alpha-ThSi2-type LaGe<sub>2</sub> [I4<sub>1</sub>/amd, tetragonal] by r²SCAN+rVV10 → highest plasma frequency of any direction 4.88 eV, ratio of the middle to the lowest plasma frequency 1.0
hexagonal Y<sub>2</sub>CuSi<sub>3</sub> [P-6m2, hexagonal] by PBEsol → phonon-limited resistivity at 300 K along the best direction 16.18 μΩ cm, ratio of the highest to the lowest resistivity by direction 4.04, phonon-limited resistivity at 77 K by Ziman's formula 2.68 μΩ cm, rise of the phonon-limited resistivity with temperature at 300 K 0.39 % per K, Drude lifetime of the electrons at 300 K 11.0 fs, plasma energy in PBEsol 4.54 eV
Li2LaCu [Cmcm] by r²SCAN → largest atomic moment 0.05 μB, magnetisation 0.03 T, size of the spin polarisation at Fermi level 8 %
hexagonal CaGa<sub>2</sub>P<sub>2</sub> [P6<sub>3</sub>/mmc, hexagonal] by r²SCAN+rVV10, averaged at 300 K → mean hole mass 0.19 mₑ
hexagonal Sc<sub>2</sub>AlN [P6<sub>3</sub>/mmc, hexagonal] by r²SCAN → magnetic moment 0.00 μB/atom
Mg(BF4)2 [P1] by r²SCAN, of the electrons alone, at long wavelengths → birefringence 0.009, refractive index 1.371
tetragonal Cu<sub>2</sub>ZrTeI<sub>4</sub> [I4/m, tetragonal] by HSE06 → theoretical band gap 1.10 eV
monoclinic NaCa<sub>2</sub>AsTe<sub>4</sub> [Cm, monoclinic] by r²SCAN → formation energy -1.11 eV/atom
Ba2AgPI2 [P63/mmc] by r²SCAN+rVV10 → volume 36.5 Å³/atom
LiHg2GaSe4 [I-4] by r²SCAN+rVV10 → formation energy -0.63 eV/atom
orthorhombic BaHgS<sub>2</sub> [Cmc2<sub>1</sub>, orthorhombic] by vdW-DF-cx → density 6.24 g/cm³, energy above competing phases 28 meV/atom [experiment: BaHgS2 (Pmc21): density 5.92 g/cm³ (measured density)]
tetragonal LiBaSn<sub>3</sub> [I4mm, tetragonal] by r²SCAN → resistivity at 300 K 36.5 μΩ cm
hexagonal La<sub>2</sub>ThBe<sub>3</sub>Si<sub>3</sub> [P6<sub>3</sub>/mmc, hexagonal] by r²SCAN+rVV10 → volume 19.9 Å³/atom
rhombohedral Mg<sub>3</sub>TeO<sub>6</sub> [R3, rhombohedral] by r²SCAN → electron effective mass 0.47 m_e
PbTiO3 [R3m], gap: HSE06, wavelength: 589, thickness: 500 by r²SCAN+rVV10 with independent particles and HSE06's gap → electronic permittivity by independent particles 6.27 [experiment: PbTiO3 (P4mm): electronic permittivity 6.25]
hexagonal CsRb<sub>2</sub> [P6<sub>3</sub>/mmc, hexagonal] by PBEsol → resistivity at 300 K of a square wire 8 nm wide 42.7 μΩ cm